Computed values

- an antiparallel bilayer of PtS2 in AbC AcB stacking, under a vertical pressure of 4 GPa, sites lettered from the bottom, anions in capitals: rev-vdW-DF2 with spin-orbit coupling (remark: not checked against measurements) electrostatic potential offset Δφ of the upper layer relative to the lower (averaged over atomic positions) 147.2 mV
- AbC AcB-stacked antiparallel bilayer HfSe2, +2% equibiaxial strain, bottom-up stacking notation, uppercase anions: rev-vdW-DF2 with spin-orbit coupling (remark: not checked against measurements) electrostatic potential offset Δφ of the upper layer relative to the lower (averaged over atomic positions) 53.4 mV
- a parallel bilayer of InSe in AbbA BccB stacking, at -1% biaxial strain, sites lettered from the bottom, anions in capitals: rev-vdW-DF2 with spin-orbit coupling (remark: not checked against measurements) electrostatic potential offset Δφ of the upper layer relative to the lower (averaged over atomic positions) -13.7 mV
- 2L α-In2Se3 (AbBcA/BaCcB, tetrahedral sides outward), -1% equibiaxial strain, bottom-up stacking notation, uppercase anions: rev-vdW-DF2 with spin-orbit coupling (remark: not checked against measurements; a layer's own planes slip at some shifts, so it may keep its form only by symmetry) electrostatic potential offset Δφ of the upper layer relative to the lower (averaged over atomic positions) 31.6 mV